Simulation summary

1. reaction Rh(EtCp)(chd)(g) + 14 H2O(g) → Rh(s) + C6H6(g) + 7 CO2(g) + 39/2 H2(g), chd: 1,3-cyclohexadiene: rev-vdW-DF2 (remark: this method missed its lab check, putting depositions too far uphill) ΔE_elec of reaction 6.53 eV, ΔG at 200 °C with each gas at 1 bar -3.52 eV, ΔG at 300 °C with each gas at 1 bar -4.89 eV, ΔG at 400 °C with each gas at 1 bar -6.31 eV
2. reaction 1/3 [CuI]3(g) + 1/8 Si2H6(g) → Cu(s) + 1/4 SiI4(g) + 3/8 H2(g): rev-vdW-DF2 (remark: this method missed its lab check, putting depositions too far uphill) ΔE_elec of reaction -0.58 eV, ΔG at 200 °C with each gas at 1 bar -0.56 eV, ΔG at 300 °C with each gas at 1 bar -0.56 eV, ΔG at 400 °C with each gas at 1 bar -0.55 eV
3. reaction 23/2 NiAl(s) + Ni(iPr-amd)2(g) → 5/2 Ni5Al3(s) + 4 AlN(s) + 15/2 C(s) + 17/2 CH4(g), iPr-amd: N,N'-diisopropylacetamidinate: RPBE//rev-vdW-DF2 (remark: this method missed its lab check, putting depositions too far uphill) ΔE_elec of reaction -11.65 eV, ΔG at 200 °C with each gas at 1 bar -16.52 eV, ΔG at 300 °C with each gas at 1 bar -17.37 eV, ΔG at 400 °C with each gas at 1 bar -18.20 eV
4. reaction Ir(hfac)(CO)2(g) + 1/2 N2H4(g) → Ir(s) + 2 CF3CHO(g) + HCN(g) + 2 CO(g), hfac: hexafluoroacetylacetonate: optB88-vdW//rev-vdW-DF2 (remark: this method missed its lab check, putting depositions too far uphill) ΔE_elec of reaction 3.16 eV, ΔG at 200 °C with each gas at 1 bar -0.03 eV, ΔG at 300 °C with each gas at 1 bar -0.62 eV, ΔG at 400 °C with each gas at 1 bar -1.21 eV